The (001) surface plane of orthorhombic ZrCr₂ (space group Cmcm) (outermost layer half a plane of Cr, subsurface Zr) was studied in r²SCAN, where its local moment on the chromium atoms nearest the surface equals 3.57 μ_B.